First-principles data

Within optB86b-vdW on r2SCAN geometries, Fe on Mo's site in Mo3Si (space group Pm-3n) (rich limits set by the pure elements or spontaneous vacancies, ignoring other compounds) (remark: not checked against measurements) is found to have a heat of solution of bulk iron at the Mo-rich limit of 0.86 eV and a heat of solution of bulk iron at the Si-rich limit of 0.45 eV.

Within PBEsol on r2SCAN geometries, a Ca dopant on an Al site (Ca_Al) in ruthenium aluminide (space group Pm-3m, cubic) (remark: not checked against measurements) is found to have a Ca impurity formation energy, referenced to bulk Ca and bulk Al of 3.51 eV.

Within PBEsol on r2SCAN geometries, Ca on Ni's site in Ni2Al3 (space group P-3m1) (remark: not checked against measurements) is found to have a Ca impurity formation energy, referenced to bulk Ca and bulk Ni of 4.57 eV.

Within r²SCAN, an extra Co atom in amorphous GeS2 (charge 0, mean over cells' lowest sites) (remark: not checked against measurements; a learned potential made the glass; the guest binds to a flaw of the glass in some cells) is found to have an E_sol (ref. bulk Co) of -0.51 eV and a solution energy (atomic Co reference) of -5.14 eV.

Within PBEsol on rescaled RPBE geometries, S trapped at a vacancy in Co (space group Fm-3m) (ferromagnetic, S next to 12 Co, including the vacancy's formation, S taken from S2 gas) (remark: not checked against measurements) is found to have a solution energy without ZPE correction of -0.60 eV.

Within RPBE on r2SCAN geometries, a Ge interstitial (Ge_i) in tantalum nitride (space group P-62m, hexagonal) (remark: not checked against measurements; may not be converged with the cell's size; it pushes an atom of N off its site) is found to have a dissolution energy of Ge, referenced to bulk Ge of 7.28 eV.

B bound to the Ti vacancy in titanium disilicide (space group Cmcm, orthorhombic) (B coordinated by 3 Si + 3 Ti, Si host atoms displaced from ideal positions, incl. vacancy formation energy, references: α-rhombohedral B and pure Ti for the removed atom) was studied in RPBE on rescaled r2SCAN geometries (remark: not checked against measurements), where its solution energy without ZPE correction equals 3.96 eV.

an extra Sc atom in porous organosilicate glass (SiCOH) with two methyl groups to three Si (charge 0, mean over cells' lowest sites) was studied in HSE06 on r2SCAN geometries (remark: not checked against measurements; the glass is a bond-switching model), where its solution energy (atomic Sc reference) equals -2.44 eV.

an extra Sn atom in OSG (SiCOH) with a methyl group on every Si (q = +2, midgap Fermi level, mean over the most stable site in each supercell) was studied in r2SCAN+rVV10 on r2SCAN geometries (remark: not checked against measurements; the glass is a bond-switching model), where its E_sol (ref. bulk Sn) equals 3.97 eV and its solution energy (atomic Sn reference) equals 0.58 eV.

Within PBEsol on r2SCAN geometries, an extra Zn atom in amorphous MoN (relaxed from the largest voids, mean over sites) (remark: not checked against measurements; a learned potential made the glass) is found to have an E_sol (ref. bulk Zn) of 0.66 eV.

Within PBEsol on r2SCAN geometries, a Cd dopant on a Nb site (Cd_Nb) in diniobium nitride (space group P-31m, trigonal) (chemical-potential range limited by precipitation of the pure elements or by vacancies forming spontaneously, without other compounds as competing phases) (remark: not checked against measurements) is found to have a heat of solution of bulk cadmium at the Nb-rich limit of 3.18 eV and a heat of solution of bulk cadmium at the N-rich limit of 1.57 eV.

Interstitial Ag in NiSi2 (space group Fm-3m) was studied in optB86b-vdW on r2SCAN geometries (remark: not checked against measurements; it pushes an atom of Si off its site), where its dissolution energy of Ag, referenced to bulk Ag equals 4.00 eV.

Within PBEsol on r2SCAN geometries, a single interstitial Ir atom in a-LaAlO3 (q = +2, midgap Fermi level, mean over the most stable site in each supercell) (remark: not checked against measurements; a learned potential made the glass) is found to have an E_sol (ref. bulk Ir) of 3.35 eV and a solution energy (atomic Ir reference) of -5.02 eV.

A Ti dopant on a Mo site (Ti_Mo) in dimolybdenum carbide (space group Pbcn, orthorhombic) (chemical-potential range limited by precipitation of the pure elements or by vacancies forming spontaneously, without other compounds as competing phases) was studied in RPBE on r2SCAN geometries (remark: not checked against measurements), where its heat of solution of bulk titanium at the Mo-rich limit equals -1.30 eV and its heat of solution of bulk titanium at the C-rich limit equals -1.58 eV.

Within optB86b-vdW on r2SCAN geometries, an Y dopant on a Zr site (Y_Zr) in zirconium disilicide (space group Cmcm, orthorhombic) (chemical-potential range limited by precipitation of the pure elements or by vacancies forming spontaneously, without other compounds as competing phases) (remark: not checked against measurements) is found to have a heat of solution of bulk yttrium at the Zr-rich limit of 0.38 eV and a heat of solution of bulk yttrium at the Si-rich limit of -1.63 eV.

an extra W atom in amorphous Ga2O3 (charge +5, Fermi level at mid-gap, mean over cells' lowest sites) was studied in PBEsol on r2SCAN geometries (remark: not checked against measurements; a learned potential made the glass; charge or spin leaves the guest in some cells; an electronic state is unsure), where its E_sol (ref. bulk W) equals -2.57 eV and its solution energy (atomic W reference) equals -11.71 eV.

Within optB86b-vdW on r2SCAN geometries, an Ir interstitial (Ir_i) in Ta5N6 (space group P6_3/mcm, hexagonal) (remark: not checked against measurements) is found to have a dissolution energy of Ir, referenced to bulk Ir of 5.42 eV.

A Pt dopant on a Ti site (Pt_Ti) in TaTiN2 (space group I4_1/amd, tetragonal) (alloy with an ordered atomic arrangement) was studied in PBEsol on r2SCAN geometries (remark: not checked against measurements), where its Pt impurity formation energy, referenced to bulk Pt and bulk Ti equals 6.43 eV.

A Ga dopant on a Ni site (Ga_Ni) in trinickel silicide (space group Pm-3m, cubic) (chemical-potential range limited by precipitation of the pure elements or by vacancies forming spontaneously, without other compounds as competing phases) was studied in PBEsol on r2SCAN geometries (remark: not checked against measurements), where its heat of solution of bulk gallium at the Ni-rich limit equals 0.16 eV and its heat of solution of bulk gallium at the Si-rich limit equals -0.55 eV.

Ir on Si's site in WSi2 (space group I4/mmm) (rich limits set by the pure elements or spontaneous vacancies, ignoring other compounds) was studied in optB86b-vdW on r2SCAN geometries (remark: not checked against measurements; may not be converged with the cell's size), where its heat of solution of bulk iridium at the W-rich limit equals 2.04 eV and its heat of solution of bulk iridium at the Si-rich limit equals 2.50 eV.

Within r²SCAN, Mo on Ta's site in Ta2AlC (space group P63/mmc) (remark: not checked against measurements) is found to have a Mo impurity formation energy, referenced to bulk Mo and bulk Ta of 0.89 eV.

Within RPBE on r2SCAN geometries, an extra Pd atom in amorphous NbN (relaxed from the largest voids, mean over sites) (remark: not checked against measurements; a learned potential made the glass; the glass settled further at some sites) is found to have an E_sol (ref. bulk Pd) of 0.70 eV.

An Ar interstitial (Ar_i) in iridium (space group Fm-3m, cubic) (lowest-energy site, Ar coordinated by 4 Ir, relative to Ar gas) was studied in r2SCAN+rVV10 on rescaled r2SCAN geometries (remark: not checked against measurements; the small cell strains the interstitial, raising its energy), where its solution energy without ZPE correction equals 15.70 eV and its impurity solution energy after r2SCAN zero-point correction equals 15.77 eV.

Within r2SCAN+rVV10, one Ne atom in amorphous Sc2O3 (at one cell's lowest site, centred 2.21 Å from the nearest atom of the undisturbed glass, closest contact Ne to Sc 2.28 Å) (remark: not checked against measurements; a learned potential made the glass) is found to have a dissolution energy (referenced to the free gas, negative if favorable) of 1.05 eV and an E_sol(with ZPE) − E_sol(without ZPE) of 0.05 eV.